r2SCAN+rVV10 run on WC-type ZrSe (space group P-6m2), H_{i}⁰, in the selenium-rich limit, using a cell of 54 atoms finished: E_form = -0.29 eV